Calculated properties

Formula & Theory & Magnetization M [μ_B/atom] \\
\hline
anti-PbO-type cobalt(II) selenide & r2SCAN+rVV10 & 0.00 \\